crystal, symmetry, case, theory, remark, result, experiment
monoclinic Bi1 Br1 O2 Sr1, P21/m, "(010) face, thickness t = 4.2 Å", DFT-PBEsol, -, surface energy 0.44 J/m², -
trigonal Ba3 In4 Sr2, P-3m1, "Na-for-Sr substitution (Na_Sr), 1 in every 8 substituted", r2SCAN+SOC, doubtful: it includes the strain energy of another functional's geometry, substitution energy 0.79 eV, -
Hf2ZrTaSe8, Pm, "sheet, 2 layers", rev-vdW-DF2, -, density of states within about 0.2 eV of the Fermi level 0.311 states/eV per atom, -
monoclinic Al3 Ce1 Ni1 Si1, Cm, -, DFT-HSE06, -, energy of mixing from CeNiAl4 and CeNiSi4 in the Cmcm structure -8.327 meV/atom, -
tetragonal Zn3 Zr2, P4/mbm, "neutral Zr-site vacancy (V_Zr), 30-atom host supercell", DFT-r2SCAN, -, density of states within about 0.4 eV of the Fermi level 0.613 states/eV per atom, -
orthorhombic Al6 Ta1 Ti5, Cmmm, "neutral Ti-site vacancy (V_Ti) (next to 8 Al and 4 Ti), 36-site supercell, all Δμ = 0 relative to the elemental phases", r2SCAN+SOC, -, formation energy 2.14 eV, -
Cs2AuMnBr6, I4/mmm, "(100) surface, 7.7 Å film", HISS, -, calculated band gap 2.11 eV, -
V3W5, P4/mmm, -, DFT-HSE06, -, density of states within about 0.2 eV of the Fermi level 0.454 states/eV per atom, -
orthorhombic Cd1 O4 Se1, Pmn21, -, DFT-r2SCAN, -, formation energy -1.00 eV per atom, "Cd1 O4 Se1 (phase not stated): formation enthalpy -151.3 kcal/mol, or -1.094 eV/atom (298 K)"
fluorite-type PtSn2, -, -, vdW-DF3-opt1, doubtful: it includes the strain energy of another functional's geometry, formation energy -0.44 eV per atom, -
trigonal As2 Sc1 Zn2, P-3m1, -, DFT-r2SCAN, -, density of states within about 0.4 eV of the Fermi level 0.416 states/eV per atom, -
tetragonal Ge1 Ni3 Se4, I-42m, "(100) face, thickness t = 5.4 Å", HISS, doubtful: it includes the strain energy of another functional's geometry, surface energy 0.27 J/m², -